Calculated properties

anatase O2Ti [I4_1/amd], (110)-oriented surface, 4.0 Å thick layer by PBEsol -> ionization energy 6.02 eV; vs lab value: O2Ti (anatase, I41/amd): ionisation energy 7.3 eV (valence band maximum relative to vacuum)
BNi6Y2, (111) film, thickness t ≈ 9 Å (ordered-cell indices), La substitution at the outermost Y sites by r2SCAN -> work function 2.93 eV